DFT results

## orthorhombic Cs₂MgSe₂ (Ibam, no. 72)
r²SCAN+rVV10 results
bulk modulus B_0: 22 GPa

## orthorhombic Ba₃ThS₇ (Imm2, no. 44)
HSE06 hybrid DFT results
computed electronic band gap: 2.89 eV

## orthorhombic Cu₂PdPt₂O₅ (Cccm, no. 66)
r2SCAN meta-GGA results
mean atomic volume: 11.9 Å³/atom

## Y2Mg10CuSi (P4/nmm)
r2SCAN meta-GGA results
net spin moment: 0.00 μB per atom